DFT results

Calculations on a surface Ru atom (bonded to H, O and 9 Ru; 1.1 Å below the adsorbate-free surface's top heavy atom) beside the adsorbed product of the step Pt(MeCp)Me3 → C9H15Pt* + H* (Pt(MeCp)Me3 dissociates at a C-H bond of the ring's methyl) on Ru(0001), with a quarter layer of O in hcp hollows (2×2) (coverage 0.99 per nm²) with RPBE ΔSCF on r2SCAN+rVV10 geometries (remark: its lab check passed, but had no case like this; the product may have lower forms) yield a core-level Ru 3d5/2 binding energy (from the Fermi level, calibrated to one measured line) of 279.99 eV and a core-level Ru 3d5/2 binding-energy shift (relative to the substrate's own line) of -0.01 eV.